Calculated properties

crystal	symmetry	functional	mixing energy relative to La$_{2}$S$_{2}$Po and La$_{2}$Se$_{2}$Po in the P-3m1 structure [meV atom⁻¹]
monoclinic La$_{2}$SeSPo	Cm	LDA	13.85